Calculated properties

DFT (r2SCAN) run on SrRhZn11 in C2/m finished: states at the Fermi level = 0.36 per eV per atom
DFT (r2SCAN) run on MgCu2-type HfMo2 finished: states at the Fermi level = 0.47 per eV per atom
DFT (r2SCAN) run on La2Pt7Ga12 in P-6 finished: states at the Fermi level = 0.23 per eV per atom
DFT (r2SCAN) run on NiPd14Ga in Amm2 finished: states at the Fermi level = 1.08 per eV per atom
DFT (r2SCAN) run on Y2Sc3In4 in Pnma finished: states at the Fermi level = 0.70 per eV per atom
DFT (r2SCAN) run on La4MgFe in Immm finished: states at the Fermi level = 1.03 per eV per atom
DFT (r2SCAN) run on RuIr3Ga4 in I4/mmm finished: states at the Fermi level = 0.17 per eV per atom
DFT (r2SCAN) run on Sc12Co6Ge in Im-3 finished: states at the Fermi level = 0.41 per eV per atom
DFT (r2SCAN) run on Ba2PtAg in P2_1/m finished: states at the Fermi level = 0.56 per eV per atom
DFT (r2SCAN) run on Pd6GeBi in P4/mmm finished: states at the Fermi level = 0.38 per eV per atom
DFT (r2SCAN) run on Mg3Pt2In in Cmmm finished: states at the Fermi level = 0.30 per eV per atom
DFT (r2SCAN) run on SrMg2Pd in Cmcm finished: states at the Fermi level = 0.60 per eV per atom
DFT (r2SCAN) run on YIr2GaB in Cmcm finished: states at the Fermi level = 0.39 per eV per atom
DFT (r2SCAN) run on Heusler YbPd2Sn finished: states at the Fermi level = 1.55 per eV per atom
DFT (r2SCAN) run on RhAuAl2 in Amm2 finished: states at the Fermi level = 0.35 per eV per atom
DFT (r2SCAN) run on VCo7 in P-6m2 finished: states at the Fermi level = 0.81 per eV per atom
DFT (r2SCAN) run on Pd2Cu9Au in P4/mmm finished: states at the Fermi level = 0.28 per eV per atom
DFT (r2SCAN) run on Ti3Pt4Al in Pmma finished: states at the Fermi level = 0.65 per eV per atom
DFT (r2SCAN) run on Ti4SnBiN2 in P-6m2 finished: states at the Fermi level = 0.60 per eV per atom
DFT (r2SCAN) run on Zr4Co2In4Sn in P2/m finished: states at the Fermi level = 0.28 per eV per atom
DFT (r2SCAN) run on Ti2VAl2 in Amm2 finished: states at the Fermi level = 0.54 per eV per atom
DFT (r2SCAN) run on Sc2CoSi in Amm2 finished: states at the Fermi level = 0.59 per eV per atom
r²SCAN+rVV10 run on Ni2Te in P-3m1 finished: states at the Fermi level = 0.60 per eV per atom
DFT (r2SCAN) run on Ti2Ta3Mo4 in P-3m1 finished: states at the Fermi level = 1.04 per eV per atom